According to ωB97M-V/C-PCM//B3LYP-D4, the aqueous cleavage of the Si-H bond of Si(SiH3)3-H (a cluster model of silicon) by H2F3⁻ (3 further explicit waters, etchant at 1 mol/L, associative path) (remark: this method missed its lab check; the change with temperature is unreliable) has a log10 of the Eyring rate per bond in s⁻¹ (80 °C, 1 mol/L of etchant) of -3.0.

According to optB88-vdW//r2SCAN+rVV10, the reaction [C5H7O2]* + HfCpCl3 → Cl* + [C5H7O2]Hf(C5H5)Cl2* (HfCpCl3 = trichloro(cyclopentadienyl)hafnium) at a full inhibitor layer of acetylacetone (enol) (bound by Hacac → C5H7O2* + ½ H2; 2.7 per nm²) on W(110) (clean surface) (1.48 nm² of surface per supercell) (remark: not checked against measurements) has a reaction energy (from the separated reactants to the adsorbed products) of 0.06 eV.